{"formula": "[Ge(C4H4O6)(H2O)] in water", "case": "distorted trigonal pyramidal, singlet, ligand bound by 1 alcohol O and 1 carboxyl O, protonated at alcohol O and carboxyl O; ligand, in any protonation state: L-tartrate", "xc": "ωB97M-V/SMD//B3LYP-D4 with no outer waters", "WBI for Ge–O (ligand alcohol donor)": 0.73, "WBI(Ge–O_carboxyl)": 0.57, "germanium–water Wiberg bond order (WBO)": 0.40}